DFT results

| crystal | case | theory | remark | shortest bond length Si-N [Å] | longest bond length Si-N [Å] | bond length Si-Cl (to the adsorbate) [Å] |
|---|---|---|---|---|---|---|
| bare (0001) face of beta-Si3N4 | surface Si atom (bonded to 3 N, and to Cl of the adsorbate; 0.2 Å below the adsorbate-free surface's top heavy atom) beside reacted BCl3 (split into BCl2 (on N and Si) and Cl (on Si)), surface coverage 0.67 nm⁻² | r²SCAN+rVV10 | the surface is metastable, as it has a lower form; other products may be lower | 1.72 | 1.76 | 2.03 |